Simulation summary

We ran PET-MAD-S 1.6 (machine-learned potential) on K$_{2}$NaNbSe$_{4}$(100) (space group No. 121) (film thickness 12.0 Å) and found that its surface energy σ is 0.22 J m-2. When MnFe$_{2}$Ni$_{3}$(100) (space group No. 12) (film thickness 7.4 Å) is calculated with r2SCAN+rVV10 (remark: doubtful: it includes the strain energy of another functional's geometry), the surface energy σ is 2.56 J m-2. When LaIn$_{3}$Bi$_{2}$(001) (space group No. 15) (film thickness 18.4 Å) is calculated with WC (remark: doubtful: it includes the strain energy of another functional's geometry), the surface energy σ is 0.48 J m-2. When the (001) surface of Mg3RhGa2 (space group Immm) (7.7 Å film) is calculated with PET-MAD-S 1.6 (machine-learned potential), the surface energy σ is 0.75 J m-2. When YPtGa$_{4}$(110) (space group No. 63) (film thickness 12.2 Å) is calculated with GAM (remark: doubtful: it includes the strain energy of another functional's geometry), the surface energy σ is 1.07 J m-2. When NbRhNi$_{2}$(001) (space group No. 59) (film thickness 13.8 Å) is calculated with r²SCAN, the surface energy σ is 2.68 J m-2. When Ga$_{6}$P$_{5}$Sb(010) (space group No. 8) (film thickness 5.9 Å) is calculated with LDA (remark: doubtful: it includes the strain energy of another functional's geometry), the surface energy σ is 1.03 J m-2. When YZrP$_{2}$(10$\bar{1}$0) (space group No. 166) (film thickness 8.8 Å) is calculated with r²SCAN, the surface energy σ is 1.94 J m-2. We ran r²SCAN on Sr$_{2}$HgGe(110) (space group No. 225) (film thickness 10.9 Å) and found that its surface energy σ is 0.61 J m-2. When Pb$_{5}$CdS$_{6}$(010) (space group No. 12) (film thickness 12.3 Å) is calculated with GGA-PBEsol, the surface energy σ is 0.40 J m-2. When Mg$_{4}$Rh$_{2}$PtAu(10$\bar{1}$0) (space group No. 166) (film thickness 3.8 Å) is calculated with BEEF-vdW (remark: doubtful: it includes the strain energy of another functional's geometry), the surface energy σ is 1.48 J m-2. We ran HSE on Sc$_{4}$IrCu$_{2}$In(11$\bar{2}$0) (space group No. 166) (film thickness 9.3 Å) (remark: doubtful: it includes the strain energy of another functional's geometry) and found that its surface energy σ is 1.30 J m-2.